crystal	symmetry	case	functional	ΔE relative to the FM-initialized calculation [meV per Fe atom]
SnFe3	Fm-3m, cubic	nonmagnetic calculation	PBEsol	434.9